First-principles data

Within r²SCAN + T-matrix and Boltzmann transport, C on Te's site in ZnTe (F-43m) (charge -2, no free-carrier scattering, 1e20 defects/cm³) (remark: this method missed its lab check on dopants that give free carriers) is found to have a mode-averaged phonon scattering rate at 0.5 THz due solely to defect-induced mass disorder of 0.067 ns⁻¹, a mode-averaged phonon scattering rate at 1 THz due solely to defect-induced mass disorder of 1.2 ns⁻¹, a mode-averaged phonon scattering rate at 1.5 THz due solely to defect-induced mass disorder of 8.4 ns⁻¹ and a mode-averaged phonon scattering rate at 2 THz due solely to defect-induced mass disorder of 32 ns⁻¹.
Within r2SCAN, a vacant Hf site adjacent to a vacant O site in baddeleyite-type hafnia (O sublattice position coordinated by 3 Hf atoms, mean separation 2.08 Å, total spin magnetization 2 μB (charge state +2), 1 μB (charge state +1)) (remark: one charge would lose its carrier to a band; such energies were too low in their lab check) is found to have a vertical optical emission energy, conduction band to defect, charge +2 before capture of 3.40 eV.